DFT results

| crystal | space group | functional | remark | bulk modulus B_0 [GPa] | observed |
|---|---|---|---|---|---|
| ordered Al0.8In0.2P0.6Sb0.4 | Cm, no. 8 | PET-MAD-S 1.6 (machine-learned potential) | - | 63 | - |
| NaLuO2 | I41/amd | MACE-MPA-0 (machine-learned potential) | - | 101 | - |
| W2HfMoS4Se4 | Pm, no. 6 | GFN1-xTB (tight binding) | doubtful: it relaxed to a cell whose proportions differ from the given one's by over 8% | 52 | - |
| ordered TiSi0.5Ge0.5 | P-6m2, no. 187 | PBEsol | - | 117 | - |
| HfSn3C4 | P-43m, no. 215 | PET-OMat-S (machine-learned potential) | - | 124 | - |
| magnesium metasilicate | C2/m, no. 12 | PBE | - | 116 | MgSiO3 (perovskite, Pnma): bulk modulus = 258 GPa (powder, static compression XRD) |
| LiBi4Sb4InTe14 | P2/m | MACE-MPA-0+D3(BJ) (machine-learned potential) | - | 39 | - |
| gallium antimonide | - | PET-MAD-S 1.6 (machine-learned potential) | - | 49 | bulk modulus = 56.5 GPa |
| ordered Ga0.25Al0.75Sb0.5As0.5 | Pm, no. 6 | r²SCAN | - | 64 | - |
| Cs2RbTaO8 | I-42m, no. 121 | MACE-MPA-0 (machine-learned potential) | - | 34 | - |
| ordered Si0.5Sn0.25Ge0.25 | P-4m2, no. 115 | GFN1-xTB (tight binding) | - | 74 | - |
| Ba2SnPbO6 | Fm-3m, no. 225 | MACE-MPA-0 (machine-learned potential) | - | 120 | - |
| ZrTaN2 | C2/m | PET-MAD-S 1.6 (machine-learned potential) | - | 236 | - |
| Cd2Zn2S3Te | P3m1 | PBE | - | 52 | - |
| LiPSe2 | Cc | PBE | - | 19 | - |
| Ta3NbP4 | C2 | PBE | - | 201 | - |
| B3 zinc(II) oxide | - | WC | - | 151 | ZnO (hexagonal, P63mc): bulk modulus = 143 GPa (293 K, polycrystal average from single-crystal data) |
| TiVO4 | P-421m, no. 113 | MACE-MPA-0 (machine-learned potential) | - | 196 | - |
| ordered InP0.5Sb0.5 | P-4m2, no. 115 | PBE | - | 46 | - |
| InGaAlAs3 | Imm2, no. 44 | PET-OMat-S (machine-learned potential) | - | 58 | - |
| ordered Ga0.6Al0.4P0.4As0.6 | Imm2, no. 44 | PET-OMat-S (machine-learned potential) | - | 68 | - |
| In2Ga4P5As | Pm, no. 6 | PET-OMAD-S (machine-learned potential) | - | 71 | - |
| AlGaAs2 | Cm | PET-MAD-S 1.6 (machine-learned potential) | - | 67 | - |
| ZrTa2Si9C12 | P31m | SevenNet-l3i5 (machine-learned potential) | - | 192 | - |
| CoNi2Cu | Pmm2, no. 25 | PBEsol | - | 211 | - |
| Sr4H4BrCl3 | I4mm | PET-OMat-S (machine-learned potential) | - | 36 | - |
| SnGeSi2O8 | P1 | MACE-MPA-0 (machine-learned potential) | - | 37 | - |
| ordered Al0.4In0.4Ga0.2P | Pm, no. 6 | MACE-MPA-0+D3(BJ) (machine-learned potential) | - | 89 | - |
| CdPb3Se4 | Pm-3m | PBE | - | 48 | - |
| Cd3ZnSe2Te2 | Cmm2 | r²SCAN | - | 48 | - |
| LiAgBi2I8 | C2/m, no. 12 | PET-MAD-S 1.6+D3(BJ) (machine-learned potential) | - | 15 | - |
| ScInAl2O6 | R3, no. 146 | PBEsol | - | 186 | - |